DFT results

Task: estimate the r2SCAN+rVV10 result for MgO(100) (Fm-3m) deposited on Bi2GeTe4(0001) (R-3m).
Answer: interfacial work of separation 0.318 J m⁻², minimum interfacial distance 3.37 angstrom and dipole potential step across the interface -0.406 eV

Task: estimate the r2SCAN+rVV10 result for BN(0001) (P6_3/mmc) deposited on Bi2O2Se(112) (I4/mmm).
Answer: interfacial work of separation 0.335 J m⁻², minimum interfacial distance 3.12 angstrom and dipole potential step across the interface -0.227 eV

Q: What does r2SCAN+rVV10 give for V2AlC(0001) (P6_3/mmc) deposited on MoTe2(0001) (P6_3/mmc) (remark: this method failed a lab check: work of separation)?
A: The interfacial work of separation is 1.76 J m⁻².

Q: What does r2SCAN+rVV10 give for LiH(100) (Fm-3m) deposited on BaTiO3(100) (P4mm)?
A: The interfacial work of separation is 1.54 J m⁻², the minimum interfacial distance is 1.95 angstrom and the dipole potential step across the interface is -0.426 eV.

Task: estimate the r2SCAN+rVV10 result for a film of Ni(111) on CaO(001) (remark: this method failed a lab check: a work of adhesion's change between two substrates).
Answer: interfacial work of separation 0.990 J m⁻², adhesion work (no more than twice the surface energy of the metal) 0.994 J m⁻² and Young contact angle θ_Y 127 degrees
In the lab, Ni on CaO shows a work of adhesion of 0.697 J/m² (liquid metal, sessile drop).

Task: estimate the r2SCAN+rVV10 result for KCl(100) (Fm-3m) deposited on LiF(100) (Fm-3m).
Answer: interfacial work of separation 0.236 J m⁻², minimum interfacial distance 2.57 angstrom and dipole potential step across the interface -0.247 eV

Task: estimate the r2SCAN+rVV10 result for R-3m Bi2Te2Se(0001) on R-3m Bi2Te3(0001).
Answer: interfacial work of separation 0.307 J m⁻², minimum interfacial distance 3.90 angstrom and dipole potential step across the interface 0.0311 eV

Task: estimate the r2SCAN+rVV10 result for Ga(001) (Cmce) deposited on GaP(110) (F-43m), lattice match 2 (remark: this method failed a lab check: work of separation).
Answer: interfacial work of separation 1.00 J m⁻²

Q: What does r2SCAN+rVV10 give for BaF2(111) (Fm-3m) deposited on CaMoO4(112) (I4_1/a), lattice match 2?
A: The interfacial work of separation is 0.754 J m⁻², the minimum interfacial distance is 2.16 angstrom and the dipole potential step across the interface is -1.11 eV.

Q: What does r2SCAN+rVV10 give for I-42m Cu2HgGeS4(001) on I-42m Cu2CdGeSe4(001)?
A: The interfacial work of separation is 0.931 J m⁻², the minimum interfacial distance is 2.29 angstrom and the dipole potential step across the interface is -0.0153 eV.

Q: What does r2SCAN+rVV10 give for LiCl(100) (Fm-3m) deposited on K2PtCl6(111) (Fm-3m)?
A: The interfacial work of separation is 0.242 J m⁻², the minimum interfacial distance is 2.78 angstrom and the dipole potential step across the interface is 0.406 eV.

Q: What does r2SCAN+rVV10 give for P43212 Y2Ge2O7(100) on R-3m LaSb5O12(10-11)?
A: The interfacial work of separation is 1.60 J m⁻², the minimum interfacial distance is 1.93 angstrom and the dipole potential step across the interface is 0.108 eV.

Q: What does r2SCAN+rVV10 give for NaBr(100) (Fm-3m) deposited on LaOBr(001) (P4/nmm)?
A: The interfacial work of separation is 0.364 J m⁻², the minimum interfacial distance is 2.87 angstrom and the dipole potential step across the interface is -0.369 eV.

Q: What does r2SCAN+rVV10 give for PbTe(100) (Fm-3m) deposited on HgCdTe2(001) (P-4m2) [zincblende (100)]?
A: The interfacial work of separation is 0.462 J m⁻², the minimum interfacial distance is 3.36 angstrom and the dipole potential step across the interface is 0.0717 eV.

Task: estimate the r2SCAN+rVV10 result for MoB2(01-12) (R-3m) deposited on InN(10-10) (P6_3mc) (remark: this method failed a lab check: work of separation).
Answer: interfacial work of separation 3.08 J m⁻²

Task: estimate the r2SCAN+rVV10 result for TmMg(110) (Pm-3m) deposited on AlGaN2(100) (Pmc2_1) [wurtzite (11-20)], lattice match 3 (remark: this method failed a lab check: work of separation).
Answer: interfacial work of separation 2.56 J m⁻²